Formula	Case	Method	Remark	Transition-state level, with the zero of energy at the separated reactants [eV]	Activation energy from the adsorbed state [eV]
amorphous HfO$_{2}$ with 6.7×10¹⁴ OH/cm²	reaction O-[C4H12NSi]* + MoO2Cl2 → O-MoOCl2(O[C4H12NSi])* at a full inhibitor layer of bis(dimethylamino)dimethylsilane (bound by SiMe2(NMe2)2 + H* → SiC4H12N* + C2H7N; 1.7 per nm²), slab cell with a surface area of 1.19 nm²	rev-vdW-DF2//r²SCAN+rVV10	not checked against measurements; an unconfirmed saddle; one patch of a glass that a learned potential made	0.93	2.29